Q: What does r2SCAN, quasi-harmonic to first order give for Y2Sc4Si6O21 (C2/m)?
A: The mean linear thermal expansion at 300 K by r2SCAN is 2.4 10⁻⁶/K, the mean linear thermal expansion from 300 to 1000 K by r2SCAN is 3.7 10⁻⁶/K, the mean Grüneisen parameter at 300 K by r2SCAN is 0.49, the thermal pressure coefficient at 300 K by r2SCAN is 1.13 MPa/K, the thermal expansion along a at 300 K by r2SCAN is 3.1 10⁻⁶/K and the thermal expansion along b at 300 K by r2SCAN is 3.6 10⁻⁶/K.

Q: What does r2SCAN+rVV10 give for the SnPtS<sub>3</sub>(0001) surface (R-3)?
A: The ionization potential is 4.92 eV.

Task: estimate the DFT-r2SCAN result for the (102) surface of Na2Cd3HfO6 (Fddd).
Answer: surface energy 0.91 J/m2

Task: estimate the DFT-r2SCAN result for Ta<sub>2</sub>ScC<sub>3</sub> (Immm).
Answer: magnetic moment 0.00 μB/atom